{"formula": "monoclinic PbGeSi2O8", "sg": "C2/m, monoclinic", "xc": "DFT (PBEsol)", "mean atomic volume [A^3/atom]": 9.6}